Computed values

At the HSE06 level, the C interstitial paired with the C interstitial in elemental silicon (Si) shows a pair binding energy (Fermi level at the valence band maximum, positive = bound) of 2.62 eV, a pair binding energy (Fermi level in the middle of the gap, positive = bound) of 3.27 eV, a pair binding energy (Fermi level at the conduction band minimum, positive = bound) of 3.01 eV and a pair binding energy (neutral defects, positive = bound) of 3.27 eV.
According to r2SCAN with HSE06 band edges, Ti on Al's site in BaAl2(P2O7)2 (P-1) has a double acceptor level (−2/−1) below Ec of 0.41 eV.
According to r2SCAN, rhombohedral intermetallic BaAu₂In (R3̄m) has a principal EFG component Vzz at the Au site of 25.2 ×10²¹ V/m² and a gold electric field gradient (EFG) asymmetry parameter of 0.00.
According to r2SCAN + spin-orbit coupling, triclinic intermetallic FeCo₃ (P1̄) has a magnetic anisotropy energy (MAE) of 0.014 meV per magnetic atom.
According to r2SCAN, YPtCuAl2 (I4mm) has a principal EFG component Vzz at the Pt site of -5.92 ×10²¹ V/m² and a platinum electric field gradient (EFG) asymmetry parameter of 0.00.
According to r2SCAN+rVV10, Rh(001)/γ-LiAlO2-structured LiAlO₂(100) has an interlayer distance at the interface of 2.18 Å.
At the r2SCAN level, tetragonal intermetallic Mg₄PtZn₃ (P4/mmm) shows a principal EFG component Vzz at the Pt site of 1.40 ×10²¹ V/m² and a platinum electric field gradient (EFG) asymmetry parameter of 0.00.
At the r2SCAN level, LuAu3Al7 (R-3c) shows a magnitude of CQ(Au) of 79.5 MHz and a highest Au NQR frequency of 43.6 MHz.
According to r2SCAN, tetragonal intermetallic La₂Pt₄AuSn₃ (P4̄m2) has a magnitude of CQ(Au) of 159 MHz and a highest Au NQR frequency of 79.6 MHz.
According to r2SCAN shifted to the HSE06 gap, KAlH2 (Cmcm) has an α_direct at λ = 589 nm of 17 per μm.
At the GW (G0W0@r2SCAN) level, monoclinic silver bismuth oxide (AgBi₃O₆) (P2/m) shows a computed bandgap energy of 1.5 eV.
According to r2SCAN+rVV10, P4₃2₁2 SiO₂(001) on Fdd2 Ag₂O₃(010) has an interfacial work of separation of 1.89 J/m^2 and an interfacial dipole energy of 1.11 eV.